DFT results

[rVV10] trigonal Sn4PtS8Se2 (P3m1): elastic modulus C33 = 31.94 GPa, elastic modulus C44 = 10.93 GPa, VRH Poisson's ratio = 0.268
[DFT-PBEsol] hexagonal Ti4GaSn (P-6m2): elastic modulus C33 = 240.4 GPa, elastic modulus C44 = 61.89 GPa, VRH Poisson's ratio = 0.279, polycrystalline longitudinal elastic wave velocity vl = 5.853 km s⁻¹, aggregate shear-wave velocity VS = 3.243 km s⁻¹, elastic-constant Debye temperature TD = 420.8 K
[DFT-HSE06] tetragonal Ca2Ir4InGe3 (P-4m2): elastic modulus C33 = 206.7 GPa, elastic modulus C44 = 36.60 GPa, VRH Poisson's ratio = 0.364
[DFT-PBEsol] RuIrPd (P3m1): elastic modulus C33 = 521.6 GPa, elastic modulus C44 = 99.34 GPa, VRH Poisson's ratio = 0.296, polycrystalline longitudinal elastic wave velocity vl = 5.551 km s⁻¹, aggregate shear-wave velocity VS = 2.987 km s⁻¹, elastic-constant Debye temperature TD = 412.4 K
[DFT-PBEsol] hexagonal Ba2SrAu6 (P6/mmm): elastic modulus C33 = 51.10 GPa, elastic modulus C44 = 22.12 GPa, VRH Poisson's ratio = 0.350, polycrystalline longitudinal elastic wave velocity vl = 2.723 km s⁻¹, aggregate shear-wave velocity VS = 1.307 km s⁻¹, elastic-constant Debye temperature TD = 147.0 K
[DFT-PBEsol] rhombohedral ScPd4Ga2Al (R-3m): elastic modulus C33 = 201.1 GPa, elastic modulus C44 = 32.48 GPa, VRH Poisson's ratio = 0.380, polycrystalline longitudinal elastic wave velocity vl = 4.784 km s⁻¹, aggregate shear-wave velocity VS = 2.103 km s⁻¹, elastic-constant Debye temperature TD = 287.1 K
[DFT-PBEsol] tetragonal Nb4NiAs (P4/mcc): elastic modulus C33 = 332.9 GPa, elastic modulus C44 = 101.2 GPa, VRH Poisson's ratio = 0.290, polycrystalline longitudinal elastic wave velocity vl = 6.151 km s⁻¹, aggregate shear-wave velocity VS = 3.343 km s⁻¹, elastic-constant Debye temperature TD = 441.2 K
[DFT-PBEsol] MgRuO3 (P6322): elastic modulus C33 = 480.6 GPa, elastic modulus C44 = 54.22 GPa, maximum phonon frequency at Γ (simulation cell) = 674.0 1/cm, VRH Poisson's ratio = 0.286, polycrystalline longitudinal elastic wave velocity vl = 6.479 km s⁻¹, aggregate shear-wave velocity VS = 3.547 km s⁻¹
[DFT-PBEsol] ZrRh3Ge2 (P63/mmc): elastic modulus C33 = 295.7 GPa, elastic modulus C44 = 72.43 GPa, VRH Poisson's ratio = 0.333, polycrystalline longitudinal elastic wave velocity vl = 5.566 km s⁻¹, aggregate shear-wave velocity VS = 2.785 km s⁻¹, elastic-constant Debye temperature TD = 376.9 K
[DFT-PBEsol] tetragonal IrRh2Ni2Al5 (P4/mmm): elastic modulus C33 = 245.8 GPa, elastic modulus C44 = 125.6 GPa, VRH Poisson's ratio = 0.314, polycrystalline longitudinal elastic wave velocity vl = 6.109 km s⁻¹, aggregate shear-wave velocity VS = 3.183 km s⁻¹, elastic-constant Debye temperature TD = 455.0 K
[DFT-PBEsol] tetragonal V8O (P42/mnm): elastic modulus C33 = 348.1 GPa, elastic modulus C44 = 59.85 GPa, VRH Poisson's ratio = 0.345, polycrystalline longitudinal elastic wave velocity vl = 6.988 km s⁻¹, aggregate shear-wave velocity VS = 3.400 km s⁻¹, elastic-constant Debye temperature TD = 495.1 K
[DFT-r2SCAN] Au3AgSn3 (R-3): elastic modulus C33 = 101.3 GPa, elastic modulus C44 = 6.75 GPa, VRH Poisson's ratio = 0.419, polycrystalline longitudinal elastic wave velocity vl = 2.751 km s⁻¹, aggregate shear-wave velocity VS = 1.029 km s⁻¹, elastic-constant Debye temperature TD = 121.2 K
[DFT-PBEsol] Ga2GeBi (I-42d): elastic modulus C33 = 54.00 GPa, elastic modulus C44 = 12.14 GPa, VRH Poisson's ratio = 0.434
[DFT-PBEsol] tetragonal NbPt3 (I4/mmm): elastic modulus C33 = 400.0 GPa, elastic modulus C44 = 154.3 GPa, VRH Poisson's ratio = 0.311
[DFT-PBEsol] HfMoSb (I4/mmm): elastic modulus C33 = 245.6 GPa, elastic modulus C44 = 19.78 GPa, VRH Poisson's ratio = 0.337
[DFT-PBEsol] tetragonal La4InTe3 (I4/mmm): elastic modulus C33 = 146.2 GPa, elastic modulus C44 = 13.17 GPa, VRH Poisson's ratio = 0.294, polycrystalline longitudinal elastic wave velocity vl = 3.757 km s⁻¹, aggregate shear-wave velocity VS = 2.028 km s⁻¹, elastic-constant Debye temperature TD = 210.2 K
[DFT-PBEsol] tetragonal SrPdCuGe2 (I-4m2): elastic modulus C33 = 124.1 GPa, elastic modulus C44 = 36.54 GPa, VRH Poisson's ratio = 0.321, polycrystalline longitudinal elastic wave velocity vl = 4.300 km s⁻¹, aggregate shear-wave velocity VS = 2.208 km s⁻¹, elastic-constant Debye temperature TD = 277.0 K
[DFT-PBEsol] tetragonal BaPdP (I41md): elastic modulus C33 = 137.5 GPa, elastic modulus C44 = 33.66 GPa, VRH Poisson's ratio = 0.319, polycrystalline longitudinal elastic wave velocity vl = 4.251 km s⁻¹, aggregate shear-wave velocity VS = 2.192 km s⁻¹, elastic-constant Debye temperature TD = 256.6 K
[DFT-PBEsol] tetragonal La2Ta2O5Se2 (I4/mmm): elastic modulus C33 = 166.1 GPa, elastic modulus C44 = 37.03 GPa, VRH Poisson's ratio = 0.291, polycrystalline longitudinal elastic wave velocity vl = 5.174 km s⁻¹, aggregate shear-wave velocity VS = 2.809 km s⁻¹, elastic-constant Debye temperature TD = 360.9 K
[DFT-HSE06] Hf3GeCN (P-3m1): elastic modulus C33 = 319.2 GPa, elastic modulus C44 = 136.5 GPa, VRH Poisson's ratio = 0.242
[DFT-PBEsol] tetragonal Sc2RuZn4 (P4/nmm): elastic modulus C33 = 200.2 GPa, elastic modulus C44 = 54.26 GPa, VRH Poisson's ratio = 0.266, polycrystalline longitudinal elastic wave velocity vl = 5.398 km s⁻¹, aggregate shear-wave velocity VS = 3.049 km s⁻¹, elastic-constant Debye temperature TD = 403.5 K
[DFT-PBEsol] tetragonal CaRh2GaSi (I4mm): elastic modulus C33 = 166.3 GPa, elastic modulus C44 = 54.85 GPa, VRH Poisson's ratio = 0.288, polycrystalline longitudinal elastic wave velocity vl = 5.373 km s⁻¹, aggregate shear-wave velocity VS = 2.934 km s⁻¹, elastic-constant Debye temperature TD = 378.4 K
[DFT-PBEsol] rhombohedral NiSnBi (R-3m): elastic modulus C33 = 63.01 GPa, elastic modulus C44 = 14.77 GPa, VRH Poisson's ratio = 0.353, polycrystalline longitudinal elastic wave velocity vl = 3.052 km s⁻¹, aggregate shear-wave velocity VS = 1.456 km s⁻¹, elastic-constant Debye temperature TD = 172.9 K
[DFT-PBEsol] rhombohedral Pt3Zn2 (R-3m): elastic modulus C33 = 344.9 GPa, elastic modulus C44 = 57.98 GPa, VRH Poisson's ratio = 0.361, polycrystalline longitudinal elastic wave velocity vl = 4.287 km s⁻¹, aggregate shear-wave velocity VS = 2.000 km s⁻¹, elastic-constant Debye temperature TD = 275.6 K
[DFT-PBEsol] trigonal KGeO6I (P312): elastic modulus C33 = 51.30 GPa, elastic modulus C44 = 15.45 GPa, VRH Poisson's ratio = 0.279, polycrystalline longitudinal elastic wave velocity vl = 4.883 km s⁻¹, aggregate shear-wave velocity VS = 2.703 km s⁻¹, elastic-constant Debye temperature TD = 365.2 K
[DFT-PBEsol] tetragonal HfTiTa2Ge2 (I4mm): elastic modulus C33 = 330.8 GPa, elastic modulus C44 = 66.09 GPa, VRH Poisson's ratio = 0.338
[HSEsol] SrMgO2 (P3121): elastic modulus C33 = 152.4 GPa, elastic modulus C44 = 40.48 GPa, maximum phonon frequency at Γ (simulation cell) = 670.0 1/cm, VRH Poisson's ratio = 0.312, polycrystalline longitudinal elastic wave velocity vl = 6.239 km s⁻¹, aggregate shear-wave velocity VS = 3.260 km s⁻¹
[DFT-PBEsol] hexagonal HfZrAl (P63/mmc): elastic modulus C33 = 200.7 GPa, elastic modulus C44 = 63.33 GPa, maximum phonon frequency at Γ (simulation cell) = 300.5 1/cm, ΔE_mix vs. P63/mmc Zr2Al and P63/mmc Hf2Al = 9.224 meV per atom, VRH Poisson's ratio = 0.277, polycrystalline longitudinal elastic wave velocity vl = 4.822 km s⁻¹
[DFT-PBEsol] LaIrRhSnP (P4/nmm): elastic modulus C33 = 239.8 GPa, elastic modulus C44 = 73.49 GPa, VRH Poisson's ratio = 0.303, polycrystalline longitudinal elastic wave velocity vl = 4.905 km s⁻¹, aggregate shear-wave velocity VS = 2.606 km s⁻¹, elastic-constant Debye temperature TD = 328.2 K
[DFT-r2SCAN] La4Zn3Ga (R-3m): elastic modulus C33 = 97.40 GPa, elastic modulus C44 = 22.93 GPa, VRH Poisson's ratio = 0.275, polycrystalline longitudinal elastic wave velocity vl = 3.648 km s⁻¹, aggregate shear-wave velocity VS = 2.031 km s⁻¹, elastic-constant Debye temperature TD = 225.8 K
[DFT-PBEsol] CaLaRh4In2 (P-6m2): elastic modulus C33 = 91.64 GPa, elastic modulus C44 = 31.54 GPa, VRH Poisson's ratio = 0.303, polycrystalline longitudinal elastic wave velocity vl = 3.843 km s⁻¹, aggregate shear-wave velocity VS = 2.042 km s⁻¹, elastic-constant Debye temperature TD = 251.7 K
[DFT-PBEsol] rhombohedral Si4C3Sn (R3m): elastic modulus C33 = 346.1 GPa, elastic modulus C44 = 57.84 GPa, VRH Poisson's ratio = 0.272, empirically predicted hardness HV = 11.63 GPa, polycrystalline longitudinal elastic wave velocity vl = 7.791 km s⁻¹, aggregate shear-wave velocity VS = 4.359 km s⁻¹